Calculated properties

r²SCAN predicts that AuBa4Pd3 [Pmm2, no. 25] has a resistivity times mean free path along worst axis of 34.3 ×10⁻¹⁶ Ω m².
r²SCAN gives CoFe4RhSi2 [P-4m2, no. 115] a resistivity times mean free path along worst axis of 13.9 ×10⁻¹⁶ Ω m² and a spin polarisation of current of 88 %.
r²SCAN gives Al12Mg16Mo [R3m, no. 160] a resistivity times mean free path along worst axis of 34.1 ×10⁻¹⁶ Ω m² and a spin polarisation of current of -11 %.
r²SCAN gives Nb14RuTa [P4/mmm, no. 123] a resistivity times mean free path along worst axis of 6.12 ×10⁻¹⁶ Ω m².
r²SCAN predicts that Mg3Au4Zn2 [C2/m] has a resistivity times mean free path along worst axis of 12.6 ×10⁻¹⁶ Ω m².
r²SCAN gives V2W3Cr4 [P-3m1] a resistivity times mean free path along worst axis of 18.9 ×10⁻¹⁶ Ω m².
r²SCAN gives PdPtAgZn [P4mm] a resistivity times mean free path along worst axis of 10.3 ×10⁻¹⁶ Ω m².
r²SCAN+rVV10 predicts that Ba2Cu2SbP [P-6m2] has a resistivity times mean free path along worst axis of 181 ×10⁻¹⁶ Ω m².
r²SCAN predicts that Ag3F [P21/m] has a resistivity times mean free path along worst axis of 40.1 ×10⁻¹⁶ Ω m².
r²SCAN predicts that Ag2Ca2Si [C2/c, no. 15] has a resistivity times mean free path along worst axis of 62.0 ×10⁻¹⁶ Ω m².
r²SCAN gives MgSc2Sn3 [C2/c, no. 15] a resistivity times mean free path along worst axis of 31.9 ×10⁻¹⁶ Ω m².
r²SCAN predicts that Zr5AlPb3 [P63/mcm] has a resistivity times mean free path along worst axis of 39.1 ×10⁻¹⁶ Ω m².
r²SCAN predicts that Fe4NbZr3 [P4/mmm, no. 123] has a resistivity times mean free path along worst axis of 20.2 ×10⁻¹⁶ Ω m².
r²SCAN predicts that PtScZr2 [Immm, no. 71] has a resistivity times mean free path along worst axis of 39.0 ×10⁻¹⁶ Ω m².
r²SCAN predicts that MoSi [P4/nmm, no. 129] has a resistivity times mean free path along worst axis of 21.9 ×10⁻¹⁶ Ω m².
r²SCAN gives CaRhPtGe2 [I-4m2] a resistivity times mean free path along worst axis of 16.2 ×10⁻¹⁶ Ω m².